First-principles data

At the r2SCAN+rVV10 level, Ba₂Mn₂Bi₂O(10-11) surface (P6₃/mmc, No. 194) shows a surface energy of 0.85 J/m².

According to r2SCAN meta-GGA, the (210) surface of ScFe4Si2 (Pnnm) has a surface energy of 2.27 J/m².

According to r2SCAN+rVV10, CaCoB (P4/nmm, No. 129) has a theoretical band gap of 0.00 eV.

According to r2SCAN meta-GGA, AgHg2AlTe4 (I-4) (temperature: 300, grain: 20) has a lattice thermal conductivity in its best direction at 300 K by the Boltzmann equation in r2SCAN of 0.73 W/(m K), a mean lattice thermal conductivity with one isotope of each element at 300 K by the Boltzmann equation in r2SCAN of 0.72 W/(m K), a share of the heat-carrying phonons' scattering that is by four-phonon collisions at 300 K by the Boltzmann equation in r2SCAN of 34.0 %, a free path beyond which half of the heat is carried at 300 K by the Boltzmann equation in r2SCAN of 78.3 nm, a lattice thermal conductivity along a at 300 K by the Boltzmann equation in r2SCAN of 0.73 W/(m K) and a lattice thermal conductivity along b at 300 K by the Boltzmann equation in r2SCAN of 0.73 W/(m K).

At the Boltzmann equation in the hybrid HSE06 level, Li2ZnSnS4 (Pc) shows a share of the lattice thermal conductivity that is tunnelling between modes at 300 K by the Boltzmann equation in HSE06 of 1.62 %, a ratio of the best direction's lattice thermal conductivity to the worst's at 300 K by the Boltzmann equation in HSE06 of 1.26, a lattice thermal conductivity in its worst direction at 300 K by the Boltzmann equation in HSE06 of 7.05 W/(m K), a mean width of the phonons, as a share of their frequency, at 300 K by the Boltzmann equation in HSE06 of 1.25 % and a mean lattice thermal conductivity in HSE06 at 300 K of 7.89 W/(m K).

At the HSE06 with independent particles, at long wavelengths level, K2PdF5 (P4/mmm) shows a long-wave birefringence by independent particles on HSE06's bands of 0.357 and a long-wave refractive index by independent particles on HSE06's bands of 1.65.

According to r2SCAN meta-GGA, Rb2V3O8 (P4bm) has a bulk modulus of 42 GPa.

According to r2SCAN+rVV10, for the best-conducting or the mean polarisation, Pt₄Si (P4/nmm, No. 129) (remark: above a zero of ε1 at 7.08 eV that is too damped to count) has an energy of the lowest plasmon for the best-conducting or the mean polarisation of 19.28 eV.